First-principles data

compound	case	functional	remark	shift in Xe 3d5/2 core ionisation energy relative to xenon attached to 2 F in XeF2 gas [eV]	Xe 3d5/2 BE shift, initial-state part (reference: Xe bonded to 2 F in gas-phase XeF2) [eV]	final-state term of ΔBE(Xe 3d5/2) vs. gas-phase XeF2 (reference Xe bonded to 2 F) [eV]
Ge(100)-2×1 surface saturated with H–Ge–Ge–OH dimers, all oriented the same way within a row	Xe atom (no bond to the surface) of reacted XeF2 (split into Xe (with no bond to the surface) and 2 × F (on Ge)), adsorbed at a surface density of 0.78 × 10¹⁴ per cm²	r²SCAN ΔSCF on r²SCAN+rVV10 geometries	not checked against measurements; other products may be lower	-4.52	-3.34	-1.18